Formula	System	Functional	Remark	Result
gas-phase ligand transfer Mo(allyl)Cp(CO)2 + SiCl4 → MoCpCl(CO)2 + SiCl3CH2CHCH2	-	PW6B95-D3(BJ)//ωB97X-D3(BJ)	not checked against measurements; part of the path wasn't followed, so the barrier may be higher	ΔH‡(298 K) relative to separated reactants on the singlet surface 162.1 kJ/mol
elementary step RuCl2(CO)3* → RuCl2(CO)2* + CO* on Ru(0001) at an Si precoverage of 11.8 nm⁻²	1.02 nm² of surface per periodic cell	harmonic transition-state theory on RPBE//rev-vdW-DF2	the layer has a lower arrangement that the search missed; the barrier may be too high, as the path starts above the reactants' lowest state; the surface itself rearranges; the layer rearranges into a lower form than its reference; may be too fast, as any rise to the separated fragments isn't counted	log10 of the reactive uptake coefficient per gas-surface collision at T = 300 °C 0.0